Calculated properties

[r²SCAN] K4BeP2 (R-3m): theoretical direct band gap = 1.592 eV
[HSE] ordered Ga0.5Al0.5Sb (110) (I-42d), 17.4 Å slab: theoretical direct band gap = 1.499 eV